Within r2SCAN meta-GGA, an intermetallic LiMg₂Ag₂(100) slab in Cmcm is found to have a surface energy of 0.9 J/m2. an orthorhombic bismuth metasilicate(310) slab in Cmc2₁ was studied in HSE06, as a correction to r2SCAN (remark: about 1.4 eV less on a face of like energy), where its electron affinity by HSE06 equals 3.27 eV and its ionisation energy by HSE06 equals 7.29 eV.